At the PBEsol level, polar orthorhombic (Pca21) HfO2 with uncompensated vacancies on 1.56% of the O sites ((001) film at 0% biaxial strain, Hf32O63 cell, single domain, axis 1 the long one and 3 along the polarization as counted from fluorite) (remark: not checked against measurements) shows an elastic stiffness C11 of 391 GPa, an elastic stiffness C22 of 392 GPa, an elastic stiffness C33 of 375 GPa, an elastic stiffness C23 of 128 GPa, an elastic stiffness C13 of 119 GPa and an elastic stiffness C12 of 155 GPa.
According to scalar-relativistic Hartree-Fock, a pair of neutral Mn and Ta atoms in vacuum (lowest electronic state found, head-on collision, by centre-of-mass energy) (remark: not checked against measurements; lacks spin-orbit coupling, which matters here) has a r_min at 3 eV of 1.988 Å, a r_min at 10 eV of 1.607 Å, a r_min at 30 eV of 1.312 Å and a r_min at 100 eV of 1.049 Å.
According to RPBE ΔSCF on r2SCAN+rVV10 geometries, an O atom (bonded to C, and to Cu of the surface; accepting an H bond from O) of intact adsorbed acetylacetone (enol) on clean (111) surface of copper (coverage 1.14 per nm²) (remark: not checked against measurements) has a core-level O 1s binding-energy shift (relative to O bonded to C in gaseous Hacac, after adding the adsorbate-free surface's work function) of -1.28 eV.
According to DD-r2SCAN, Na(Hf) in monoclinic HfO2 (net spin 1 μB at charge 0 and 0 μB at charge -1, in a metastable form at charge -1) (remark: one vibration describes it poorly; such barriers missed their lab check, and real ones can be far lower) has an electron capture barrier from Marcus theory (initial charge state 0) of 1.29 eV.
According to optB88-vdW//r2SCAN+rVV10, the reaction O-H* + MoO2Cl2 → O-MoO2Cl* + HCl at a full inhibitor layer of butanethiol (bound by BuSH + OH* → C4H9S* + H2O; 2.7 per nm²) on a-TiO2 (4.1 OH/nm²) (1.46 nm² cell) (remark: not checked against measurements; one patch of a glass that a learned potential made) has a final-state energy with products adsorbed, relative to reactants at infinite separation of -0.59 eV.
According to HSE06 on r2SCAN+rVV10 geometries, cation-codoped polar orthorhombic HfO2 containing Y (3.12% of cation sites) and Ta (3.12% of cation sites) (stress-free, one quasi-random Hf30YTaO64 cell, uniform polarization reversal with the polar and spacer layers swapping roles) (remark: not checked against measurements; may be too low, as this method's own top may lie elsewhere; another path to the same state is lower) has a polarization switching barrier of 41.6 meV per formula unit.
According to transition-state theory on optB88-vdW//r2SCAN+rVV10 (no better than guessing on published processes), the initial uptake of AsH3 with no inhibitor on Si(110), with one H on each top Si atom versus amorphous SiO2 with 4.1 OH per nm² (precursor at 10 Pa) (remark: r2SCAN+rVV10 missed its lab check on sticking probabilities; first steps on ideal surfaces, not a film's selectivity; one patch of a glass that a learned potential made; the limits are for a further step that takes 1 s or no time; the slab has a lower form; this approach missed its lab check on selectivity) has a lower limit of log10 of the uptake rate on H-terminated Si(110) over that on SiO2 (400 °C) of 0.4, a lower limit of log10 of the uptake rate on H-terminated Si(110) over that on SiO2 (500 °C) of 0.4, a lower limit of log10 of the uptake rate on H-terminated Si(110) over that on SiO2 (600 °C) of 0.4, a upper limit of log10 of the uptake rate on H-terminated Si(110) over that on SiO2 (400 °C) of 2.3, a upper limit of log10 of the uptake rate on H-terminated Si(110) over that on SiO2 (500 °C) of 2.1 and a upper limit of log10 of the uptake rate on H-terminated Si(110) over that on SiO2 (600 °C) of 1.9.
According to r2SCAN+rVV10, an inhibitor layer of aniline (bound by aniline → C6H6N* + H*) on bare noncrystalline Al2O3 (1.11 nm² cell, 0.9 molecules per nm²) (remark: one patch of a glass that a learned potential made) has a vdW surface coverage fraction of 0.25, a maximum gap diameter, d_max of 8.0 Å and a mean top-atom height of the adsorbed molecules above the surface of 5.8 Å.
According to r2SCAN on r2SCAN+rVV10 geometries, the reaction Si-OH + HCl → Si-Cl + H2O of one molecule with one Si-OH bond in amorphous SiO2 with one OH group to six Si (modelled as Si36O75H6) (at the bond with the lowest transition state found) (remark: barely checked against measurements; the glass is a bond-switching model; probably about 0.2 eV too low, to judge by coupled cluster on molecules) has an energy barrier relative to the most stable pre-reaction complex at the bond of 0.92 eV.
At the rev-vdW-DF2 level, SiClN(CH3)2 adsorbed on Co/Si-terminated CoSi(100) shows a d_min(N–Si), adsorbate N to surface Si of 1.97 Å, a d_min(Si–Co), adsorbate Si to surface Co of 2.16 Å, a minimum Si-Si bond length between adsorbate and surface of 2.47 Å, a length of the C–N bond in the adsorbed state of 1.48 Å, a length of the N–Si bond in the adsorbed state of 1.90 Å and a length of the Si–Cl bond in the adsorbed state of 2.10 Å.
At the LC-ωPBE-D3(BJ)/SMD//B3LYP-D4 with no outer waters and a literature proton hydration energy level, the aqueous half-reaction [Ce(C2O4)(H2O)6]²⁺ + e⁻ ⇌ [Ce(C2O4)(H2O)6]⁺ (ligand, in any protonation state: oxalate) (remark: the same calculation in ωB97M-V/SMD missed its lab check; the method's mean absolute error on like measurements is 0.44 V) shows a standard potential E° vs. SHE of 2.47 V.
According to r2SCAN+rVV10, wurtzite Al0.67Sc0.33N with Zn on 6.25% of the cation sites and compensating vacancies on 2.08% of the N sites (stress-free, one quasi-random Al29Sc16Zn3N47 cell) has an effective coordination number of N of 3.8 and an average bond length lav of N of 1.948 Å.
According to r2SCAN-D4//ωB97X-D3(BJ), the gas-phase dissociative electron attachment e⁻ + SnCl3(OSiMe3) → SnCl2(OSiMe3)⁻ + Cl (remark: not checked against measurements) has a thermodynamic threshold energy at 0 K of -0.27 eV.
According to rev-vdW-DF2, an adsorbate layer of CHC on RuAl(100) with Al termination (1.07 nm² cell) (remark: not checked against measurements; at best metastable in rev-vdW-DF2) has an E_f per adsorbate at 11.2 nm⁻² (average, referenced to CH4(g) and H2(g)) of 3.87 eV.
At the rev-vdW-DF2 level, the dissociation of an adsorbed C6 chain into 2 adsorbed CCC fragments on the Ir(111) surface (chain-C6: a chain of bare carbon atoms) (remark: this method missed its lab check) shows a forward barrier Ea,fwd, referenced to the adsorbed reactant of 2.16 eV.
According to r2SCAN+rVV10, a supported Fe_2 cluster on bare TiN(111), Ti-terminated (lowest form found, unreacted with the surface) (remark: this method missed its lab check; the program warned about an electronic state; the slab's magnetism may be an artefact) has an energy per atom to break the cluster up completely into isolated adatoms on the surface of 0.13 eV, a ΔE for detaching one adatom to infinite separation on the surface of 0.26 eV, a formation energy per metal atom (reference: bulk metal) of 0.81 eV and a cluster binding energy per atom with respect to atoms in vacuum (> 0 if bound) of 4.08 eV.